amorphous HfYSiO$_x$N$_y$ (Hf:Y:Si = 58:33:9, O:N = 78:22) by r²SCAN+rVV10 (remark: a learned potential made the glass; this method failed its lab check; its conductivities tend to be low) => k$_{AF}$ (T = 300 K) 0.802 W m-1 K-1, thermal diffusivity a (T = 300 K) 0.335 mm²/s